Simulation summary

When the elementary step CH₃NC(CH₃)NCH₂* → CH₃NC(CH₃)NCH* + H* at the Al/Ru-terminated (110) surface of RuAl is calculated with r2SCAN+rVV10//rev-vdW-DF2 (remark: the same calculation in rev-vdW-DF2 missed its lab check; the slab's lower magnetic state isn't used), the activation energy (E_a) relative to the adsorbed reactant state is 0.06 eV and the transition-state energy relative to the gas-phase reactant is -3.46 eV.

When a substitutional Ni impurity at the Al site in wurtzite AlN (space group No. 186) (charge 0, spin 3/2, about C3v symmetry, nucleus: Al with 4 N at 1.88 to 1.90 Å, 3.08 Å from the atom with the most spin, mean of 3 alike) is calculated with r2SCAN on HSE06 geometries, the e²qQ/h of ²⁷Al is 2.15 MHz and the integrated spin magnetization in the atom's Voronoi volume is 0.006 electrons.